DFT results

Ga₅P₂As₃ in R3m by PET-OMAD-S+D3(BJ) (machine-learned potential) → atomic volume 21.0 Å³/atom